Relaxed structures from a DFT study of interstitial Ga near the interface of amorphous Al2O3 on amorphous InGa3Zn2O8

They can include metastable forms and reference structures, such as a clean host or a free molecule. Learned potentials proposed many of the starting structures, and made any amorphous part.

A periodic cell (Al52Ga31In10O158Zn20, charge +2, net moment 1 μB), relaxed in r2SCAN:
271
Lattice="11 0 0 0 11 0 0 0 25.3497" pbc="T T T"
Ga 8.452 3.813 0.136
O 7.904 9.392 0.2
O 0.326 9.904 0.213
In 2.599 3.915 0.376
Zn 7.63 0.372 0.676
Zn 3.662 0.734 0.672
O 5.952 7.15 0.832
Ga 5.619 5.129 0.888
Ga 9.638 9.089 0.85
O 8.971 5.371 1.124
O 3.774 5.506 1.107
Ga 3.256 7.3 1.056
O 5.822 3.176 1.174
In 10.963 6.152 1.171
O 1.455 7.741 1.22
O 9.194 2.697 1.43
Zn 0.158 2.86 1.623
O 0.487 0.943 1.697
O 3.022 2.342 1.704
Zn 1.48 9.891 1.838
O 3.361 10.155 1.755
O 9.073 10.539 2.07
O 6.427 0.493 2.211
O 9.88 7.783 2.265
O 0.813 4.523 2.367
Ga 6.127 2.223 2.681
Zn 8.384 6.399 2.715
Ga 5.762 7.285 2.704
O 6.058 5.438 2.772
O 4.006 7.804 2.77
Ga 10.343 0.412 3.08
Zn 9.035 3.599 3.065
O 7.319 7.964 3.276
In 7.38 10.012 3.364
Ga 2.892 2.105 3.5
Ga 3.911 9.999 3.47
O 0.443 9.863 3.572
O 4.715 2.624 3.93
O 7.41 2.741 3.929
O 1.054 6.812 3.936
Ga 10.757 8.11 3.865
Zn 4.796 4.701 3.975
O 10.053 1.917 4.134
Ga 1.279 4.925 4.131
O 9.043 5.188 4.104
O 2.884 0.429 4.187
Zn 2.874 7.252 4.38
O 5.519 10.012 4.361
O 1.823 3.083 4.613
O 8.67 10.813 4.815
O 3.19 5.368 4.851
O 3.19 8.997 5.099
Zn 1.653 10.318 5.128
Ga 8.254 1.593 5.159
O 9.981 8.047 5.51
O 5.609 7.335 5.627
Ga 5.4 2.532 5.712
Zn 10.851 2.826 5.687
O 5.821 4.393 5.745
In 7.908 4.582 5.706
O 0.449 4.746 5.86
Ga 4.981 9.076 5.87
O 6.708 1.417 6.279
O 8.931 2.851 6.438
Zn 10.536 6.368 6.433
Zn 4.641 5.929 6.521
In 9.204 9.745 6.527
O 0.427 10.268 6.583
In 2.356 3.898 6.673
O 3.944 2.436 6.822
O 7.226 9.058 6.915
Ga 7.051 7.226 6.974
O 8.549 6.085 7.06
O 0.885 2.421 7.391
O 1.211 7.042 7.386
O 4.769 10.005 7.437
Ga 0.608 8.69 7.714
Zn 1.298 0.534 7.79
O 3.531 5.165 7.906
O 8.497 0.138 8.112
O 5.883 6.469 8.148
Ga 6.549 10.387 8.122
In 7.811 2.216 8.317
O 9.872 8.812 8.372
Ga 4.368 1.766 8.492
O 6.889 4.045 8.635
Zn 2.55 6.704 8.791
O 3.041 0.577 8.859
O 6.014 1.081 8.869
O 1.624 9.578 8.894
Ga 3.501 9.704 8.889
Ga 5.213 4.753 9.021
Ga 0.112 2.784 9.079
Zn 8.502 5.219 9.107
O 3.935 8.012 9.252
O 9.406 3.338 9.396
O 0.001 0.899 9.563
O 4.278 3.167 9.676
O 1.411 3.906 9.766
O 10.305 6.23 9.804
O 6.502 9.659 9.834
Ga 9.388 10.898 9.804
Ga 9.46 7.852 9.905
O 7.869 6.934 10.025
In 5.853 7.671 10.055
Zn 1.61 0.055 10.358
O 8.177 1.088 10.592
O 5.002 5.726 10.559
Zn 6.368 0.313 10.831
Ga 2.827 3.22 10.788
O 2.082 6.75 10.815
O 9.746 9.43 10.958
In 0.475 5.307 11.179
O 2.931 9.835 11.153
O 2.237 1.611 11.444
In 9.081 2.611 11.68
Ga 3.696 6.113 11.726
Ga 2.151 8.367 11.906
Zn 7.716 6.34 11.991
O 5.194 1.081 12.116
O 10.911 3.475 12.087
O 3.076 4.414 12.185
O 8.188 4.505 12.157
O 6.075 7.47 12.164
Zn 3.558 0.197 12.459
O 10.194 0.963 12.792
Ga 0.95 1.464 12.814
Ga 9.851 9.178 12.865
O 3.429 7.472 12.957
O 0.606 8.357 12.967
O 8.54 7.885 13.064
O 0.492 5.664 13.259
Ga 6.148 1.843 13.465
Ga 6.768 8.461 13.532
O 1.904 10.96 13.453
O 7.995 2.117 13.624
O 5.968 3.676 13.636
Zn 4.102 4.054 13.754
Al 7.814 4.069 13.842
O 6.643 10.252 13.799
Al 0.141 4.052 13.884
O 1.335 2.726 14.017
Al 0.684 7.07 14.251
O 9.735 10.037 14.488
Ga 9.426 0.934 14.61
O 9.507 3.989 14.599
O 7.498 5.63 14.738
Al 3.762 7.51 14.791
O 4.226 5.711 14.932
O 5.8 7.661 15.023
O 3.415 9.316 15.046
Al 2.035 10.463 15.12
O 5.522 1.415 15.189
O 2.103 6.808 15.206
O 10.369 7.295 15.359
Al 6.503 10.928 15.396
O 3.3 3.439 15.507
Al 5.887 5.827 15.58
Al 8.79 6.52 15.689
Al 1.507 2.506 15.797
O 0.844 4.309 15.776
Al 2.545 5.146 15.809
O 10.562 1.908 15.888
O 8.105 0.407 15.962
O 2.343 0.949 16.011
Al 9.998 9.001 15.985
O 0.742 9.644 16.031
O 8.303 8.238 16.077
Al 4.807 2.752 16.198
Al 9.834 3.57 16.377
O 5.85 4.172 16.459
O 5.778 9.813 16.513
Al 6.644 8.234 16.715
Al 4.114 9.362 16.692
O 9.041 5.21 16.902
O 4.101 7.64 16.944
O 8.144 2.905 16.969
O 6.737 6.403 17.145
Al 7.37 4.466 17.346
Al 8.066 1.255 17.514
O 2.658 5.313 17.555
O 2.994 10.204 17.637
O 4.377 1.989 17.682
O 1.639 2.588 17.731
Al 1.239 9.633 17.755
Al 2.774 1.033 17.893
Al 2.96 6.978 18.117
O 10.289 9.139 18.081
O 10.423 3.493 18.17
O 1.506 7.968 18.22
O 6.619 0.645 18.317
Al 1.317 4.348 18.339
O 6.956 8.565 18.442
O 9.469 0.849 18.505
Al 0.033 1.826 18.517
O 1.018 0.231 18.552
O 0.244 5.739 18.591
Al 9.576 5.076 18.926
Al 7.364 6.868 18.91
Al 10.867 7.449 18.941
O 7.611 4.812 19.067
O 9.111 6.884 19.063
Al 5.22 1.585 19.209
Al 9.572 10.265 19.333
Al 6.492 10.09 19.352
O 3.483 0.947 19.672
O 3.587 6.812 19.74
O 4.858 9.362 19.665
O 2.061 4.241 20.032
O 6.054 2.942 20.115
O 6.09 6.475 20.088
O 0.616 1.914 20.224
O 8.071 10.086 20.212
Al 1.14 0.164 20.447
Al 6.274 4.729 20.498
O 5.819 0.486 20.611
O 9.906 4.695 20.646
Al 5.035 7.848 20.643
O 2.246 9.735 20.585
O 0.3 7.507 20.663
O 10.582 10.343 20.743
Al 3.914 10.491 20.666
Al 3.08 5.514 20.796
Al 1.484 3.027 21.209
Al 6.679 1.839 21.445
O 4.513 4.663 21.42
Al 0.18 5.815 21.494
Al 1.857 8.142 21.508
O 6.364 8.579 21.669
O 8.364 2.335 21.916
O 1.926 6.253 21.894
O 3.722 8.139 21.909
Al 7.736 9.567 21.875
O 7.313 4.884 22.006
Al 8.99 4.189 22.093
O 2.849 2.441 22.237
O 1.159 0.41 22.256
O 0.603 3.998 22.343
Al 10.77 10.181 22.548
O 4.06 10.902 22.482
Al 4.271 3.408 22.645
O 9.243 9.062 22.683
O 5.751 2.461 22.825
O 9.945 6.006 22.757
O 7.24 0.081 22.853
Al 2.637 0.815 23.025
O 0.952 8.829 23.013
Al 8.575 1.352 23.404
Al 6.716 5.761 23.427
Al 9.401 7.468 23.476
Al 4.311 7.901 23.522
Al 5.515 10.775 23.525
O 5.158 6.411 23.635
O 10.084 0.49 23.835
O 9.41 3.719 23.862
Al 0.168 3.98 24.005
O 7.74 7.106 23.98
O 5.473 9.129 24.199
O 4.178 3.504 24.413
O 2.235 0.544 24.688
Al 5.826 2.58 24.725
O 2.973 8.009 24.683
O 7.637 1.935 24.811
O 6.776 4.535 24.776
Al 1.147 8.404 24.754
O 5.239 0.858 24.897
O 10.378 7.695 24.949
O 0.682 2.609 25.017
O 1.035 5.17 24.98
Al 6.75 8.188 24.988
Al 0.502 0.763 25.143

A periodic cell (Al52Ga31In10O158Zn20, charge +1), relaxed in r2SCAN:
271
Lattice="11 0 0 0 11 0 0 0 25.3497" pbc="T T T"
Ga 8.411 3.797 0.125
O 7.878 9.369 0.212
O 0.271 9.89 0.211
In 2.574 3.949 0.399
Zn 7.649 0.37 0.685
Zn 3.593 0.744 0.67
Ga 9.604 9.062 0.864
Ga 5.617 5.196 0.977
O 8.945 5.37 1.045
O 5.97 7.134 0.978
O 3.752 5.521 1.118
Ga 3.243 7.32 1.062
O 5.774 3.195 1.201
In 10.936 6.135 1.174
O 1.419 7.72 1.202
O 9.158 2.659 1.399
Zn 0.124 2.835 1.63
O 0.428 0.917 1.731
O 2.957 2.35 1.697
O 3.273 10.129 1.675
Zn 1.402 9.87 1.85
O 9.036 10.529 2.064
O 6.405 0.454 2.179
O 0.81 4.497 2.337
O 9.86 7.759 2.276
Zn 8.328 6.38 2.63
Ga 6.073 2.168 2.659
O 3.933 7.832 2.747
O 5.997 5.416 2.883
Ga 10.283 0.373 3.131
Zn 8.975 3.502 3.053
Ga 5.67 7.259 3.07
O 7.335 7.922 3.326
Ga 3.818 9.912 3.384
In 7.349 9.975 3.353
Ga 2.808 2.082 3.487
O 0.365 9.815 3.573
O 4.657 2.524 3.914
O 7.357 2.66 3.907
O 9.112 5.129 3.947
O 1.048 6.79 3.934
Ga 10.721 8.043 3.901
Zn 4.734 4.58 4.012
O 2.82 0.387 4.09
Ga 1.208 4.905 4.114
O 10.024 1.908 4.182
O 5.448 9.886 4.224
Zn 2.905 7.181 4.429
O 1.706 3.012 4.615
O 3.075 5.227 4.768
O 8.704 10.776 4.776
O 3.039 9.01 5.05
Ga 8.266 1.584 5.146
Zn 1.592 10.341 5.085
O 5.118 7.276 5.152
In 7.895 4.862 5.603
O 10.002 7.986 5.583
Ga 5.423 2.401 5.661
O 5.824 4.241 5.727
Zn 10.816 2.875 5.754
Ga 4.84 9.007 5.767
O 0.46 4.776 5.908
O 6.682 1.153 6.12
O 8.829 2.931 6.408
Zn 4.896 5.941 6.48
In 9.261 9.736 6.527
In 2.449 3.963 6.575
O 0.415 10.357 6.557
Zn 10.677 6.392 6.659
O 3.959 2.436 6.787
Ga 7.66 7.026 6.992
O 7.313 8.924 6.961
O 4.82 10.315 7.032
O 0.985 2.479 7.425
O 1.251 7.144 7.54
Zn 1.472 0.622 7.742
Ga 6.57 10.707 7.674
O 3.675 5.194 7.803
Ga 0.791 8.846 7.751
O 6.142 6.433 7.947
O 8.518 0.208 8.008
O 9.215 6.637 8.032
In 8.025 2.354 8.382
Ga 4.485 2.017 8.5
O 4.027 8.142 8.453
O 10.1 9.176 8.541
O 1.937 9.884 8.642
O 6.175 1.36 8.691
Ga 3.873 9.944 8.685
Zn 2.744 6.737 8.838
O 7.077 4.16 8.939
O 3.304 0.763 8.984
Ga 5.361 4.896 9.015
Ga 0.333 2.788 9.177
Zn 8.703 5.184 9.336
O 9.623 3.358 9.418
In 5.821 7.863 9.52
O 5.792 9.979 9.477
O 0.162 0.924 9.618
O 4.456 3.361 9.734
Ga 9.433 7.864 9.728
Ga 9.566 10.845 9.716
O 1.56 4.007 9.826
O 4.744 6.158 10.234
O 7.695 7.511 10.18
Zn 1.86 0.11 10.323
O 8.296 1.08 10.484
Zn 6.397 0.483 10.591
O 9.878 6.268 10.592
O 1.885 6.975 10.628
Ga 3.002 3.376 10.859
O 9.761 9.447 10.992
In 0.626 5.416 11.242
O 2.983 9.771 11.17
O 2.379 1.737 11.468
In 9.164 2.584 11.697
Zn 7.994 6.352 11.832
Ga 2.169 8.295 11.896
Ga 4.449 6.237 12.038
O 5.295 1.051 12.06
O 10.975 3.539 12.075
O 8.152 4.424 12.126
O 3.427 4.618 12.168
Zn 3.67 0.123 12.431
O 6.102 6.953 12.422
O 10.287 1.04 12.822
Ga 1.06 1.502 12.798
Ga 9.85 9.106 12.826
O 3.464 7.491 13.005
O 0.642 8.356 13.031
O 8.535 7.812 13.108
O 0.629 5.652 13.337
O 1.999 0.004 13.446
Ga 6.168 1.841 13.44
O 8.014 2.079 13.615
Ga 6.77 8.25 13.599
O 5.96 3.657 13.678
Zn 4.055 3.994 13.836
Al 7.809 4.069 13.827
O 6.56 10.048 13.792
Al 0.158 4.053 13.876
O 1.389 2.764 14.03
Al 0.712 7.082 14.303
O 9.71 10.014 14.439
Ga 9.443 0.915 14.587
O 9.52 3.998 14.585
O 7.488 5.583 14.795
Al 3.746 7.506 14.86
O 4.203 5.686 14.981
O 5.517 1.351 15.148
O 5.769 7.602 15.11
O 3.406 9.308 15.097
Al 2.032 10.455 15.107
O 2.102 6.818 15.3
Al 6.488 10.836 15.34
O 10.358 7.277 15.376
O 3.301 3.408 15.562
Al 5.87 5.774 15.627
Al 8.787 6.488 15.708
Al 1.498 2.489 15.817
O 0.837 4.284 15.838
O 8.082 0.363 15.927
O 10.563 1.896 15.873
Al 2.534 5.133 15.852
O 2.319 0.927 16.027
Al 9.966 8.992 15.951
O 0.712 9.646 16.018
O 8.276 8.206 16.082
Al 4.818 2.684 16.2
Al 9.839 3.556 16.374
O 5.837 4.118 16.495
O 5.773 9.794 16.541
Al 6.619 8.198 16.749
Al 4.104 9.361 16.742
O 9.038 5.181 16.926
O 8.145 2.871 16.953
O 4.092 7.639 17
O 6.721 6.359 17.188
Al 7.367 4.426 17.364
Al 8.045 1.213 17.484
O 2.651 5.294 17.596
O 4.37 1.923 17.677
Al 1.201 9.617 17.749
O 2.96 10.186 17.668
O 1.625 2.561 17.756
Al 2.748 1.008 17.912
Al 2.931 6.968 18.143
O 10.262 9.12 18.087
O 10.406 3.465 18.182
O 1.474 7.955 18.226
O 6.614 0.624 18.335
Al 1.293 4.326 18.347
O 9.445 0.818 18.49
Al 0.007 1.8 18.532
O 6.941 8.534 18.47
O 0.987 0.208 18.565
O 0.223 5.719 18.598
Al 9.559 5.05 18.939
Al 7.342 6.831 18.934
Al 10.84 7.431 18.949
O 7.596 4.772 19.09
O 9.088 6.857 19.08
Al 5.2 1.556 19.218
Al 9.541 10.242 19.34
Al 6.471 10.067 19.366
O 3.458 0.932 19.686
O 4.833 9.343 19.672
O 3.549 6.802 19.768
O 2.026 4.224 20.049
O 6.01 2.92 20.129
O 6.055 6.445 20.099
O 0.58 1.89 20.238
O 8.044 10.07 20.234
Al 1.109 0.138 20.459
Al 6.235 4.703 20.519
O 5.783 0.46 20.62
O 2.224 9.719 20.602
O 9.883 4.674 20.66
O 0.276 7.487 20.671
Al 5.004 7.827 20.656
O 10.552 10.316 20.75
Al 3.895 10.477 20.684
Al 3.04 5.498 20.817
Al 1.445 3.008 21.22
O 4.474 4.649 21.438
Al 6.634 1.815 21.466
Al 0.145 5.802 21.517
Al 1.83 8.127 21.525
O 6.332 8.554 21.678
O 8.318 2.322 21.913
O 1.892 6.24 21.917
O 3.697 8.126 21.924
Al 7.694 9.554 21.899
O 7.269 4.876 22.027
Al 8.946 4.184 22.101
O 2.812 2.414 22.236
O 1.119 0.389 22.263
O 0.578 3.986 22.358
O 4.032 10.882 22.505
Al 10.729 10.162 22.561
Al 4.224 3.388 22.656
O 9.203 9.043 22.697
O 5.711 2.458 22.837
O 9.886 5.993 22.759
O 7.192 0.075 22.865
Al 2.598 0.793 23.035
O 0.917 8.814 23.02
Al 8.537 1.359 23.411
Al 6.669 5.747 23.461
Al 9.343 7.449 23.501
Al 4.288 7.903 23.54
Al 5.479 10.766 23.573
O 5.118 6.408 23.679
O 10.036 0.478 23.836
O 9.373 3.68 23.849
Al 0.132 3.943 24.017
O 7.688 7.092 24.018
O 5.452 9.114 24.242
O 4.117 3.489 24.416
O 2.174 0.529 24.688
Al 5.774 2.603 24.75
O 2.941 8.01 24.682
O 7.586 1.929 24.814
O 6.724 4.52 24.8
Al 1.113 8.389 24.762
O 5.178 0.877 24.91
O 0.624 2.579 25.031
O 0.995 5.149 24.971
O 10.343 7.677 24.953
Al 6.702 8.149 25.078
Al 0.449 0.744 25.161

A periodic cell (Al52Ga31In10O158Zn20, charge +2, net moment 1 μB), relaxed in r2SCAN:
271
Lattice="11 0 0 0 11 0 0 0 25.3497" pbc="T T T"
Ga 8.415 3.811 0.156
O 7.89 9.4 0.203
O 0.289 9.904 0.197
In 2.585 3.962 0.402
Zn 7.643 0.382 0.684
Zn 3.626 0.765 0.666
Ga 9.616 9.087 0.858
Ga 5.625 5.218 0.96
O 5.937 7.178 0.96
O 3.76 5.538 1.13
Ga 3.258 7.34 1.064
O 5.811 3.219 1.198
O 8.945 5.353 1.181
In 10.939 6.155 1.177
O 1.431 7.739 1.207
O 9.151 2.702 1.467
Zn 0.116 2.85 1.639
O 0.465 0.94 1.693
O 3.016 2.372 1.695
O 3.321 10.159 1.684
Zn 1.451 9.887 1.818
O 9.053 10.543 2.069
O 6.424 0.495 2.194
O 9.867 7.778 2.268
O 0.798 4.513 2.351
Ga 6.13 2.218 2.667
Zn 8.329 6.444 2.721
O 6.042 5.454 2.849
O 3.936 7.868 2.757
Ga 5.675 7.289 3.018
Ga 10.33 0.398 3.078
Zn 8.959 3.688 3.055
O 7.313 7.987 3.316
Ga 3.85 9.944 3.402
In 7.36 10.025 3.374
Ga 2.899 2.096 3.481
O 0.415 9.85 3.546
O 4.729 2.596 3.938
O 7.405 2.717 3.926
Ga 10.774 8.086 3.856
Zn 4.795 4.651 4.006
O 1.074 6.797 3.955
O 2.859 0.413 4.104
O 10.073 1.899 4.146
Ga 1.29 4.902 4.103
O 9.014 5.24 4.143
O 5.466 10.013 4.296
Zn 2.925 7.215 4.454
O 1.79 3.012 4.598
O 3.135 5.251 4.785
O 8.687 10.791 4.823
Ga 8.334 1.606 5.114
O 5.155 7.312 5.138
O 3.073 9.043 5.076
Zn 1.612 10.372 5.081
O 10.008 8.013 5.508
Ga 5.507 2.507 5.677
Zn 10.94 2.787 5.693
O 5.917 4.373 5.762
In 7.985 4.686 5.821
Ga 4.892 9.038 5.768
O 0.502 4.714 5.857
O 6.807 1.381 6.27
O 8.995 2.87 6.428
Zn 10.693 6.383 6.406
Zn 4.861 6.015 6.479
In 9.282 9.725 6.527
In 2.472 3.924 6.576
O 0.435 10.3 6.569
O 4.035 2.435 6.785
O 7.295 8.979 6.944
O 8.839 5.982 7.304
O 4.813 10.037 7.286
O 1.029 2.4 7.418
O 1.325 7.026 7.358
Ga 7.588 7.318 7.705
Ga 0.81 8.712 7.662
Zn 1.499 0.518 7.758
O 3.668 5.176 7.814
O 5.996 6.479 8.002
Ga 6.538 10.403 8.03
O 8.551 0.049 8.192
In 7.911 2.197 8.226
O 10.077 8.653 8.32
Ga 4.465 1.846 8.473
O 7.013 4.059 8.668
O 1.832 9.73 8.723
O 6.131 1.154 8.793
Zn 2.61 6.623 8.813
Ga 5.301 4.78 8.924
Ga 3.762 9.767 8.932
O 3.235 0.631 8.963
Ga 0.276 2.751 9.108
O 3.917 7.986 9.144
Zn 8.684 5.015 9.16
O 9.53 3.229 9.407
O 7.797 7.682 9.546
O 0.107 0.914 9.658
O 4.39 3.232 9.667
O 1.481 3.982 9.816
O 5.811 9.828 9.755
Ga 9.578 7.962 9.934
Ga 9.477 10.991 9.87
In 5.761 7.723 10.039
Zn 1.752 0.068 10.348
O 4.983 5.796 10.41
O 9.716 6.188 10.468
O 1.681 6.94 10.594
Zn 6.31 0.448 10.747
O 8.179 1.048 10.67
Ga 2.961 3.328 10.81
O 9.879 9.502 10.973
In 0.519 5.34 11.228
O 2.941 9.781 11.191
O 2.311 1.709 11.448
In 9.111 2.583 11.716
Ga 2.172 8.233 11.823
Zn 8.131 6.293 11.984
O 5.179 1.109 12.132
O 10.928 3.493 12.118
Ga 4.464 6.082 12.114
O 8.125 4.422 12.161
O 3.322 4.543 12.182
O 6.141 7.166 12.201
Zn 3.568 0.16 12.461
O 10.231 0.996 12.831
Ga 0.992 1.536 12.784
O 3.491 7.436 12.93
O 8.552 7.936 12.935
Ga 9.944 9.21 12.867
O 0.663 8.365 13.02
O 0.483 5.671 13.31
O 1.903 0.022 13.453
Ga 6.125 1.878 13.466
Ga 6.794 8.349 13.556
O 7.971 2.107 13.652
O 5.921 3.707 13.671
Zn 3.975 3.904 13.832
O 6.599 10.135 13.773
Al 7.794 4.046 13.868
Al 0.14 4.06 13.925
O 1.387 2.772 14.031
Al 0.675 7.084 14.29
O 9.712 10.026 14.487
Ga 9.427 0.93 14.619
O 9.494 3.974 14.613
O 7.502 5.633 14.734
Al 3.739 7.507 14.805
O 4.213 5.688 14.911
O 5.774 7.618 15.011
O 3.388 9.31 15.045
Al 2.009 10.467 15.101
O 5.513 1.386 15.18
O 2.099 6.805 15.23
Al 6.492 10.879 15.347
O 10.334 7.288 15.378
O 3.291 3.419 15.585
Al 5.875 5.785 15.579
Al 8.762 6.505 15.749
Al 1.492 2.492 15.822
O 0.833 4.305 15.805
Al 2.527 5.143 15.837
O 8.083 0.38 15.946
O 10.562 1.904 15.883
O 2.324 0.934 16.026
Al 9.971 9 16.001
O 0.721 9.642 16.023
O 8.259 8.235 16.051
Al 4.814 2.711 16.228
Al 9.812 3.546 16.397
O 5.844 4.146 16.47
O 5.759 9.796 16.493
Al 6.607 8.217 16.726
Al 4.092 9.366 16.691
O 9.017 5.177 16.922
O 4.094 7.638 16.943
O 8.123 2.872 16.974
O 6.731 6.385 17.136
Al 7.353 4.43 17.376
Al 8.037 1.216 17.51
O 2.649 5.313 17.576
O 4.366 1.958 17.703
O 1.621 2.579 17.749
Al 1.22 9.628 17.75
O 2.976 10.19 17.651
Al 2.754 1.017 17.916
Al 2.948 6.983 18.128
O 10.259 9.13 18.065
O 10.395 3.471 18.183
O 1.482 7.96 18.207
O 6.597 0.619 18.326
Al 1.303 4.34 18.354
O 6.931 8.549 18.445
O 9.449 0.826 18.497
Al 0.01 1.812 18.538
O 0.999 0.221 18.558
O 0.22 5.724 18.578
Al 9.557 5.062 18.941
Al 7.342 6.852 18.924
Al 10.85 7.434 18.937
O 9.091 6.875 19.047
O 7.589 4.803 19.085
Al 5.202 1.566 19.237
Al 9.55 10.248 19.341
Al 6.471 10.074 19.372
O 3.46 0.932 19.691
O 4.836 9.353 19.674
O 3.558 6.813 19.753
O 2.03 4.241 20.047
O 6.027 2.935 20.129
O 6.058 6.464 20.088
O 0.593 1.904 20.236
O 8.052 10.07 20.222
Al 1.122 0.151 20.458
Al 6.237 4.723 20.528
O 5.803 0.477 20.625
O 2.225 9.722 20.59
O 9.883 4.696 20.657
O 0.282 7.497 20.655
Al 5.012 7.841 20.658
O 10.564 10.33 20.744
Al 3.893 10.475 20.689
Al 3.049 5.516 20.812
Al 1.448 3.026 21.227
O 4.482 4.666 21.431
Al 6.654 1.835 21.473
Al 0.149 5.82 21.513
Al 1.833 8.139 21.521
O 6.345 8.569 21.669
O 8.337 2.352 21.93
O 1.897 6.255 21.91
O 3.703 8.14 21.919
Al 7.705 9.57 21.896
O 7.278 4.902 22.027
Al 8.96 4.218 22.118
O 2.82 2.442 22.239
O 1.139 0.4 22.258
O 0.569 4.004 22.358
O 4.042 10.901 22.498
Al 10.742 10.178 22.559
Al 4.237 3.412 22.662
O 9.886 6.022 22.746
O 9.213 9.065 22.695
O 5.726 2.482 22.838
O 7.208 0.096 22.858
Al 2.614 0.817 23.031
O 0.921 8.821 23.013
Al 8.55 1.367 23.415
Al 6.683 5.773 23.461
Al 9.35 7.474 23.499
Al 4.295 7.917 23.538
Al 5.491 10.785 23.563
O 5.125 6.421 23.665
O 10.056 0.499 23.829
O 9.381 3.743 23.882
Al 0.143 3.97 24.025
O 7.699 7.115 24.029
O 5.461 9.134 24.225
O 4.138 3.512 24.422
O 2.2 0.554 24.685
O 2.949 8.025 24.681
O 7.615 1.952 24.822
Al 5.794 2.621 24.751
O 6.748 4.555 24.806
Al 1.121 8.397 24.757
O 5.212 0.892 24.907
O 0.639 2.606 25.032
O 1.006 5.176 24.979
O 10.349 7.686 24.954
Al 0.474 0.766 25.148
Al 6.708 8.183 25.074
